First-principles data

When the complex formed by Ga replacing Al and Ca replacing Al in wurtzite AlN (space group P6_3mc) (charge 0, spin 1/2, about C1 symmetry, nucleus: N with 3 Al at 1.88 to 1.90 Å and 1 Ga at 1.91 Å, 2.85 Å from the atom with the most spin) is calculated with DD-PBE0 on HSE06 geometries, the ¹⁴N isotropic hyperfine coupling constant is 3.45 MHz, the dipolar hyperfine coupling T of ¹⁴N (A∥ = A_iso + 2T) is 3.61 MHz, the ¹⁴N nuclear quadrupole coupling constant is 1.26 MHz and the Voronoi spin population of the atom is 0.063 electrons.